Computed values

crystal	system	method	remark	Eb (positive = bound) vs. F_i at 8.8 Å depth in Si0.5Ge0.5, EF = (EV + EC)/2 of Si0.5Ge0.5 [eV]	binding energy of F (positive for bound) referenced to the F interstitial 8.8 Å deep in Si0.5Ge0.5, EF at the conduction-band minimum of Si0.5Ge0.5 [eV]
a regular Si-Si bond with added F near the interface of SiO2 on relaxed Si0.5Ge0.5(001)	0.7 Å into the Si0.5Ge0.5 from interface 2	DFT-HSE06	one site in one model; the passivant doesn't stay bonded at the defect; not checked against measurements	1.00	1.04